| Crystal | Case | Functional | Remark | Result |
|---|---|---|---|---|
| amorphous oxide with a metal composition of In:Ga:Zn = 1:3:6 | O atom (bonded to 1 Ga and 2 Zn; 2.90 Å from the defect) at interstitial H (charge +1; as a hydroxyl; nearest metals Zn at 2.3 Å, Ga at 2.5 Å, Ga at 2.6 Å, Zn at 2.7 Å and Ga at 3.1 Å) | r²SCAN | such values missed their lab check; a learned potential made the glass | electric quadrupole coupling constant C_Q of the O-17 nucleus 4.60 MHz; quadrupole asymmetry parameter η 0.36 |
| amorphous oxide with a metal composition of In:Ga:Zn = 2:1:1 | O atom (bonded to 1 In, 1 Ga and 1 Zn; to 1 In, 1 Ga and 2 Zn without the defect; 2.56 Å from the defect) at interstitial H (charge -1; as H on metal; nearest metals In at 1.8 Å, In at 1.9 Å, Zn at 2.7 Å, Zn at 3.0 Å and In at 3.2 Å) | r²SCAN | such values missed their lab check; a learned potential made the glass; usually not the lowest form at this charge | electric quadrupole coupling constant C_Q of the O-17 nucleus 5.24 MHz; quadrupole asymmetry parameter η 0.35 |
| amorphous oxide with a metal composition of In:Ga:Zn = 2:1:2 | O atom (bonded to 3 In and 1 Zn; 2.93 Å from the defect) at an O vacancy (charge +2; the missing O was bonded to 3 In; nearest metals In at 2.3 Å, In at 2.4 Å, In at 2.5 Å, Zn at 3.2 Å and In at 3.4 Å) | r²SCAN | such values missed their lab check; a learned potential made the glass; includes a lasting rearrangement of the glass; the sign means little, as η is near 1 | electric quadrupole coupling constant C_Q of the O-17 nucleus -2.23 MHz; quadrupole asymmetry parameter η 0.97 |
| amorphous In-Ga mixed oxide with a molar In-to-Ga ratio of 1:1 | O atom (bonded to 1 In and 3 Ga; 3.67 Å from the defect) at interstitial H (charge -1; as a hydroxyl; nearest metals Ga at 2.5 Å, In at 2.5 Å, In at 2.7 Å, In at 2.7 Å and In at 2.8 Å) | r²SCAN | such values missed their lab check; a learned potential made the glass; it may ionize in a larger cell; metals trap two of the electrons, and in HSE06 such forms are almost never as stable as charge +1; includes a lasting rearrangement of the glass | electric quadrupole coupling constant C_Q of the O-17 nucleus 3.74 MHz; quadrupole asymmetry parameter η 0.12 |
| amorphous In-Ga mixed oxide with a molar In-to-Ga ratio of 2:1 | O atom (bonded to 4 In; 3.11 Å from the defect) at an O vacancy holding one H (charge -1; as H on metal; the missing O was bonded to 1 In and 2 Ga; nearest metals In at 1.7 Å, Ga at 1.9 Å, Ga at 2.4 Å, In at 3.2 Å and Ga at 3.4 Å) | LAK on r²SCAN geometries | such values missed their lab check; a learned potential made the glass; it may ionize in a larger cell; metals trap two of the electrons, and in HSE06 such forms are almost never as stable as charge +1 | electric quadrupole coupling constant C_Q of the O-17 nucleus -0.87 MHz |
| amorphous In-Zn oxide (In:Zn = 1:2) | O atom (bonded to 1 In and 3 Zn; 2.64 Å from the defect) at interstitial H (charge -1; as H on metal; nearest metals In at 1.8 Å, Zn at 1.9 Å, Zn at 2.1 Å, In at 2.9 Å and In at 2.9 Å) | HSE06 on r²SCAN geometries | such values missed their lab check; a learned potential made the glass; usually not the lowest form at this charge | electric quadrupole coupling constant C_Q of the O-17 nucleus 1.00 MHz |
| amorphous Ga-Zn mixed oxide with a molar Ga-to-Zn ratio of 5:1 | O atom (bonded to 3 Ga; 3.00 Å from the defect) at an O vacancy with one H 4.0 Å away (charge +1; as H on metal; the missing O was bonded to 3 Ga; the metals nearest to the vacant site are Ga at 1.7 Å, Ga at 2.1 Å, Ga at 2.4 Å, Ga at 3.0 Å and Ga at 3.4 Å) | LAK on r²SCAN geometries | such values missed their lab check; a learned potential made the glass; includes a lasting rearrangement of the glass | electric quadrupole coupling constant C_Q of the O-17 nucleus 4.02 MHz |
| amorphous In-Ga-Zn oxide (In:Ga:Zn = 1:2:1) | O atom (neighbours Ga at 1.81 Å (which has 4 O), Ga at 1.86 Å (4 O), In at 2.25 Å (4 O); 2.67 Å from the defect) at an O vacancy holding one H (charge -1; as H on metal; the missing O was bonded to 1 In, 1 Ga and 1 Zn; nearest metals Zn at 1.7 Å, Ga at 1.9 Å, In at 2.6 Å, Ga at 3.0 Å and Ga at 3.4 Å) | HSE06 on r²SCAN geometries | such values missed their lab check; a learned potential made the glass; it may ionize in a larger cell; metals trap two of the electrons, and in HSE06 such forms are almost never as stable as charge +1 | electric quadrupole coupling constant C_Q of the O-17 nucleus 5.83 MHz; quadrupole asymmetry parameter η 0.59 |
| amorphous oxide with a metal composition of In:Ga:Zn = 2:3:1 | O atom (bonded to 3 In and 1 Ga at 1.96 to 2.37 Å), quenched, defect-free, sample ID 3 | HSE06 on r²SCAN geometries | such values missed their lab check; a learned potential made the glass | electric quadrupole coupling constant C_Q of the O-17 nucleus 2.65 MHz |
| amorphous Ga-Zn mixed oxide with a molar Ga-to-Zn ratio of 2:1 | O atom (bonded to 3 Ga and 1 Zn at 1.91 to 2.10 Å), quenched, defect-free, sample ID 3 | r²SCAN | such values missed their lab check; a learned potential made the glass; the sign means little, as η is near 1 | electric quadrupole coupling constant C_Q of the O-17 nucleus 2.73 MHz; quadrupole asymmetry parameter η 0.96 |
| amorphous In-Zn mixed oxide with a molar In-to-Zn ratio of 1:5 | O atom (bonded to 4 Zn; 2.95 Å from the defect) at an O vacancy holding one H (charge +1; as H on metal; the missing O was bonded to 1 In and 3 Zn; nearest metals Zn at 2.0 Å, Zn at 2.2 Å, In at 2.6 Å, Zn at 2.7 Å and Zn at 3.2 Å) | r²SCAN | such values missed their lab check; a learned potential made the glass | electric quadrupole coupling constant C_Q of the O-17 nucleus -0.91 MHz; quadrupole asymmetry parameter η 0.27 |
| amorphous In-Zn oxide (In:Zn = 5:1) | O atom (bonded to 1 In and 3 Zn; 3.13 Å from the defect) at an O vacancy holding two H (charge +2; as one H on metal and a hydroxyl; the missing O was bonded to 2 In and 1 Zn; nearest metals Zn at 1.9 Å, In at 2.3 Å, In at 2.5 Å, Zn at 2.7 Å and In at 3.4 Å) | r²SCAN | such values missed their lab check; a learned potential made the glass | electric quadrupole coupling constant C_Q of the O-17 nucleus -0.41 MHz; quadrupole asymmetry parameter η 0.88 |
| amorphous oxide with a metal composition of In:Ga:Zn = 3:2:1 | O atom (bonded to 3 In and 1 Zn; 2.49 Å from the defect) at an O vacancy (charge 0; the missing O was bonded to 4 In; nearest metals In at 1.7 Å, In at 2.1 Å, In at 2.1 Å, In at 2.3 Å and Ga at 3.3 Å) | HSE06 on r²SCAN geometries | such values missed their lab check; a learned potential made the glass | electric quadrupole coupling constant C_Q of the O-17 nucleus 4.32 MHz |
| amorphous In-Ga mixed oxide with a molar In-to-Ga ratio of 1:2 | O atom (bonded to 1 In and 2 Ga; 2.42 Å from the defect) at an O vacancy with one H 4.3 Å away (charge +1; as H on metal; the missing O was bonded to 1 In and 2 Ga; the metals nearest to the vacant site are Ga at 1.9 Å, In at 2.0 Å, Ga at 2.3 Å, In at 2.9 Å and Ga at 3.5 Å) | LAK on r²SCAN geometries | such values missed their lab check; a learned potential made the glass | electric quadrupole coupling constant C_Q of the O-17 nucleus 5.63 MHz |
| amorphous Ga-Zn mixed oxide with a molar Ga-to-Zn ratio of 1:2 | O atom (bonded to 1 Ga and 3 Zn; to 3 Zn without the defect; 1.97 Å from the defect) at interstitial H (charge -1; as a hydroxyl; nearest metals Zn at 2.4 Å, Zn at 2.5 Å, Zn at 2.6 Å, Zn at 2.6 Å and Ga at 3.2 Å) | LAK on r²SCAN geometries | such values missed their lab check; a learned potential made the glass; metals trap two of the electrons, and in HSE06 such forms are almost never as stable as charge +1; includes a lasting rearrangement of the glass | electric quadrupole coupling constant C_Q of the O-17 nucleus -1.48 MHz |
| amorphous In-Ga-Zn oxide (In:Ga:Zn = 4:1:1) | O atom (bonded to 1 In and 3 Zn at 1.99 to 2.22 Å), defect-free, quenched sample 5 | r²SCAN | such values missed their lab check; a learned potential made the glass | electric quadrupole coupling constant C_Q of the O-17 nucleus -1.79 MHz; quadrupole asymmetry parameter η 0.65 |
| amorphous In-Zn mixed oxide with a molar In-to-Zn ratio of 2:1 | O atom (bonded to 2 In and 2 Zn; 2.51 Å from the defect) at interstitial H (charge -1; as a hydroxyl; nearest metals Zn at 2.5 Å, Zn at 2.6 Å, Zn at 2.6 Å, In at 2.7 Å and In at 2.8 Å) | r²SCAN | such values missed their lab check; a learned potential made the glass; it may ionize in a larger cell; metals trap two of the electrons, and in HSE06 such forms are almost never as stable as charge +1 | electric quadrupole coupling constant C_Q of the O-17 nucleus -2.12 MHz; quadrupole asymmetry parameter η 0.27 |
| amorphous Ga-Zn mixed oxide with a molar Ga-to-Zn ratio of 1:5 | O atom (bonded to 4 Zn; 3.00 Å from the defect) at an O vacancy (charge 0; the missing O was bonded to 1 Ga and 2 Zn; nearest metals Ga at 1.5 Å, Zn at 1.5 Å, Zn at 2.2 Å, Zn at 3.2 Å and Zn at 3.6 Å) | r²SCAN | such values missed their lab check; a learned potential made the glass; the sign means little, as η is near 1 | electric quadrupole coupling constant C_Q of the O-17 nucleus -0.90 MHz; quadrupole asymmetry parameter η 0.91 |
| amorphous In-Ga-Zn oxide (In:Ga:Zn = 10:1:1) | O atom (bonded to 3 In and 1 Zn; 2.66 Å from the defect) at interstitial H (charge -1; as a hydroxyl; nearest metals In at 2.4 Å, In at 2.7 Å, In at 2.8 Å, Ga at 2.9 Å and In at 3.4 Å) | HSE06 on r²SCAN geometries | such values missed their lab check; a learned potential made the glass; the structure isn't a minimum in HSE06; it may ionize in a larger cell; metals trap two of the electrons, and in HSE06 such forms are almost never as stable as charge +1; includes a lasting rearrangement of the glass | electric quadrupole coupling constant C_Q of the O-17 nucleus -2.42 MHz |
| amorphous oxide with a metal composition of In:Ga:Zn = 1:4:1 | O atom (bonded to 1 In, 1 Ga and 1 Zn at 1.82 to 2.10 Å), quenched, defect-free, sample ID 7 | HSE06 on r²SCAN geometries | such values missed their lab check; a learned potential made the glass | electric quadrupole coupling constant C_Q of the O-17 nucleus 5.98 MHz |
| amorphous oxide with a metal composition of In:Ga:Zn = 5:1:3 | O atom (bonded to 4 In; 3.09 Å from the defect) at an O vacancy holding two H (charge 0; as two H on metals; the missing O was bonded to 2 In and 2 Zn; nearest metals In at 2.1 Å, Zn at 2.3 Å, In at 2.4 Å, Zn at 2.6 Å and Zn at 3.7 Å) | LAK on r²SCAN geometries | such values missed their lab check; a learned potential made the glass | electric quadrupole coupling constant C_Q of the O-17 nucleus -1.86 MHz |
| amorphous In-Ga oxide (In:Ga = 3:1) | O atom (bonded to 4 In at 2.10 to 2.33 Å), defect-free, quenched sample 6 | r²SCAN | such values missed their lab check; a learned potential made the glass | electric quadrupole coupling constant C_Q of the O-17 nucleus 1.55 MHz; quadrupole asymmetry parameter η 0.26 |
| amorphous oxide with a metal composition of In:Ga:Zn = 1:3:2 | O atom (bonded to 1 In and 2 Ga; 2.89 Å from the defect) at an O vacancy with one H 3.8 Å away (charge -1; as H on metal; the missing O was bonded to 3 Ga; the metals nearest to the vacant site are Ga at 1.4 Å, In at 2.1 Å, Zn at 2.4 Å, Ga at 3.3 Å and Ga at 3.4 Å) | r²SCAN | such values missed their lab check; a learned potential made the glass; metals trap two of the electrons, and in HSE06 such forms are almost never as stable as charge +1 | electric quadrupole coupling constant C_Q of the O-17 nucleus -5.51 MHz; quadrupole asymmetry parameter η 0.81 |
| In2O3 in the amorphous state | O atom (bonded to 4 In; 3.54 Å from the defect) at an O vacancy (charge 0; the missing O was bonded to 3 In; nearest metals In at 1.9 Å, In at 2.0 Å, In at 2.3 Å, In at 2.5 Å and In at 3.4 Å) | r²SCAN | such values missed their lab check; a learned potential made the glass; it may ionize in a larger cell; includes a lasting rearrangement of the glass | electric quadrupole coupling constant C_Q of the O-17 nucleus 2.56 MHz; quadrupole asymmetry parameter η 0.28 |
| amorphous In-Ga-Zn oxide (In:Ga:Zn = 5:1:6) | O atom (bonded to 2 In and 2 Zn; 3.04 Å from the defect) at an O vacancy holding two H (charge +2; as one H on metal and a hydroxyl; the missing O was bonded to 4 Zn; nearest metals Zn at 1.9 Å, Zn at 1.9 Å, Zn at 2.0 Å, Zn at 2.0 Å and Ga at 3.6 Å) | LAK on r²SCAN geometries | such values missed their lab check; a learned potential made the glass | electric quadrupole coupling constant C_Q of the O-17 nucleus -1.50 MHz |
| amorphous oxide with a metal composition of In:Ga:Zn = 1:1:4 | O atom (neighbours Ga at 1.90 Å (which has 4 O), Ga at 1.93 Å (4 O), Zn at 2.04 Å (4 O), In at 2.33 Å (5 O); 3.16 Å from the defect) at an O vacancy (charge 0; the missing O was bonded to 2 In and 2 Zn; nearest metals In at 1.5 Å, Zn at 1.8 Å, Zn at 2.2 Å, Ga at 3.0 Å and In at 3.1 Å) | r²SCAN | such values missed their lab check; a learned potential made the glass | electric quadrupole coupling constant C_Q of the O-17 nucleus -2.79 MHz; quadrupole asymmetry parameter η 0.84 |
| amorphous oxide with a metal composition of In:Ga:Zn = 1:1:2 | O atom (bonded to 2 In and 2 Zn at 1.97 to 2.15 Å), quenched, defect-free, sample ID 8 | r²SCAN | such values missed their lab check; a learned potential made the glass | electric quadrupole coupling constant C_Q of the O-17 nucleus -2.17 MHz; quadrupole asymmetry parameter η 0.51 |
| amorphous InGaZnO4 (cooled at 270 K/ps) | O atom (bonded to 2 In, 1 Ga and 1 Zn; to 1 In, 1 Ga and 2 Zn without the defect; 2.00 Å from the defect) at an O vacancy with one H 4.0 Å away (charge +1; as H on metal; the missing O was bonded to 1 In and 2 Zn; the metals nearest to the vacant site are Zn at 1.8 Å, In at 2.2 Å, Zn at 2.3 Å, In at 2.8 Å and Ga at 3.1 Å) | HSE06 on r²SCAN geometries | such values missed their lab check; a learned potential made the glass; includes a lasting rearrangement of the glass | electric quadrupole coupling constant C_Q of the O-17 nucleus -2.43 MHz |
| amorphous oxide with a metal composition of In:Ga:Zn = 2:1:3 | O atom (bonded to 1 Ga and 4 Zn; 3.01 Å from the defect) at an O vacancy (charge 0; the missing O was bonded to 1 In, 1 Ga and 2 Zn; nearest metals Zn at 1.6 Å, Zn at 1.6 Å, In at 2.0 Å, Ga at 2.3 Å and Zn at 3.3 Å) | r²SCAN | such values missed their lab check; a learned potential made the glass | electric quadrupole coupling constant C_Q of the O-17 nucleus 1.21 MHz; quadrupole asymmetry parameter η 0.89 |
| amorphous oxide with a metal composition of In:Ga:Zn = 3:1:1 | O atom (bonded to 2 In and 1 Ga at 1.85 to 2.14 Å), quenched, defect-free, sample ID 5 | HSE06 on r²SCAN geometries | such values missed their lab check; a learned potential made the glass | electric quadrupole coupling constant C_Q of the O-17 nucleus 5.36 MHz |
| Ga2O3 in the amorphous state | O atom (bonded to 3 Ga at 1.81 to 2.01 Å), quenched, defect-free, sample ID 6 | r²SCAN | such values missed their lab check; a learned potential made the glass | electric quadrupole coupling constant C_Q of the O-17 nucleus 5.42 MHz; quadrupole asymmetry parameter η 0.45 |
| amorphous In-Ga mixed oxide with a molar In-to-Ga ratio of 1:5 | O atom (bonded to 2 Ga; to 3 Ga without the defect; 3.04 Å from the defect) at interstitial H (charge +1; as a hydroxyl; nearest metals Ga at 2.3 Å, Ga at 2.5 Å, Ga at 2.5 Å, Ga at 2.7 Å and Ga at 3.2 Å) | LAK on r²SCAN geometries | such values missed their lab check; a learned potential made the glass | electric quadrupole coupling constant C_Q of the O-17 nucleus -5.23 MHz |